First-principles data

SCAN run on orthorhombic Co2Ge (Pnma), arsenic at the germanium position (As_{Ge}), 25% As-doped finished: density of states within about 0.4 eV of the Fermi level = 0.571 states/eV per atom, spin polarisation near the Fermi level = -25.86 %, net spin moment of the cell = 6.096 μB, largest spin moment on one atom = 1.189 μB
PBE+D3 run on Bi4O4TeSe (Cmmm) finished: formation energy = -0.91 eV/atom
GGA-PBE run on orthorhombic Sc4HfZrO10 (Amm2) finished: volume = 13.7 Å³/atom
r²SCAN run on WMoSeSTe2, 2D sheet finished: formation energy = -0.44 eV/atom
AM05 run on tetragonal Al2CoCu (P4/mmm), manganese at the aluminum position (Mn_{Al}), 25% Mn-doped finished: density of states within about 0.4 eV of the Fermi level = 0.481 states/eV per atom, spin polarisation near the Fermi level = 6.96 %, net spin moment of the cell = 4.578 μB, largest spin moment on one atom = 3.098 μB
WC run on GaN, (110) slab, ≈8-Å-thick layer finished: ionization energy = 5.64 eV
GGA-PBE run on Ta2AsP (Imm2), (010) surface, 3.4 Å film finished: surface energy = 1.75 J/m2
r²SCAN run on (11-20) trigonal GaAlBAs3 surface (P3m1), 5.8 Å thick film finished: electron affinity = 4.23 eV
GGA-PBEsol run on orthorhombic CdZn3O4 (Amm2) (remark: doubtful: the gap is so narrow that the bands may be inverted) finished: mean electron effective mass = 0.09 m_e
HSE06@PBE run on (110) rock salt CaO surface (Fm-3m), 13.3 Å thick film finished: electron affinity = 1.20 eV; vs measured: CaO (Fm-3m): electron affinity = 1 eV
GGA-PBE run on In2TeSe, sheet (remark: doubtful) finished: ionization energy = 5.43 eV
revPBE run on tetragonal BaTiO3 (P4mm), neutral O vacancy (next to 1 Ti), 30-atom cell finished: net spin moment of the cell = 1.925 μB, largest spin moment on one atom = 0.379 μB
GGA-PBE run on CaSi, (001) slab, approx. thickness 10 Å, Ba instead of the outermost Ca (remark: doubtful) finished: density of states within about 0.2 eV of the Fermi level = 0.334 states/eV per atom
PET-OMAD-S (machine-learned potential) run on orthorhombic AgCu2Sn (Pmn2_1) finished: lowest optical phonon at the zone centre (negative if imaginary) = 55.17 cm⁻¹
r²SCAN run on hexagonal HfN (P6_3/mmc), neutral oxygen interstitial (O_{i}), biaxially strained by -3% in the (0001) plane, supercell of 36 atoms, hafnium-rich (remark: doubtful: it includes the strain energy of another functional's geometry) finished: formation energy = -0.17 eV
LDA run on (10-10) α-Na2MgPb surface, 4.5 Å thick film finished: ionization energy = 2.47 eV
GGA-PBEsol run on layered LiMoO2 (R-3m), (11-20) surface, 4.1 Å film finished: work function = 3.05 eV
GGA-PBEsol run on HfZrTiN3 (Imm2) finished: volume = 10.9 Å³/atom
MACE-MPA-0 (machine-learned potential) run on WIrO4 (Cmmm), (010) surface, 13.3 Å film finished: surface energy = 0.83 J/m2
GGA-PBEsol run on trigonal Ge2Si3C3Sn2 (P3m1), boron at the carbon position (B_{C}) (site 1 of 3), 1 of 9 replaced finished: substitution energy = -0.65 eV
PBE+D3(BJ) run on monoclinic In4Ga2Se5S (Cm), 2D sheet, 1L finished: formation energy = -0.45 eV/atom
SCAN run on InAl3N4 (P3m1), Si substituting for Al (site 1 of 3), 8.33% Si (remark: doubtful) finished: net spin moment of the cell = 0.125 μB, largest spin moment on one atom = 0.009 μB
PBE+D3(BJ) run on monoclinic SnPtS4 (C2/m) finished: formation energy = -0.51 eV/atom
PBE+D3(BJ) run on trigonal TaNbSSe3 (P3m1), neutral vacant selenium site (Va_{Se}) (site 1 of 6), vs. pure elements, 36 atoms/cell finished: formation energy = 2.52 eV
r²SCAN run on Ti4O5 (I4/m), N substituting for O (5-fold site), 1 in 20 finished: density of states within about 0.4 eV of the Fermi level = 0.398 states/eV per atom
HSE06@PBE run on ε-GaTe (P-6m2), 2D sheet, 3 ML finished: electron affinity = 3.73 eV
GGA-PBEsol run on Hf2V2CN3 (C2/m) finished: bulk modulus = 271 GPa
GGA-PBEsol run on AlIn3N4 (P-43m) finished: Vickers hardness (empirical estimate) = 9.758 GPa, longitudinal speed of sound in a polycrystal = 6.121 km/s, transverse speed of sound in a polycrystal = 3.201 km/s, elastic Debye temperature = 441.6 K
r²SCAN+SOC run on LaSe, (110) film, about 8 Å thick, with Y for the outermost La finished: density of states within about 0.2 eV of the Fermi level = 0.538 states/eV per atom
PBE+D3(BJ) run on trigonal WSSe (P-3m1), 2D sheet, 1L (remark: doubtful) finished: ionization energy = 5.76 eV
optB88-vdW run on Ni2InBi (Pmn21), (100) surface, 4.0 Å film finished: density of states within about 0.2 eV of the Fermi level = 0.845 states/eV per atom
GGA-PBE run on orthorhombic LaYTe6 (Amm2) (remark: doubtful: it includes the strain energy of another functional's geometry) finished: formation energy = -0.97 eV/atom